Task: estimate the r²SCAN result for a (010) slab of CdSiN2 (Pna2_1, No. 33) (16.7 Å film).
Answer: electron affinity 3.89 eV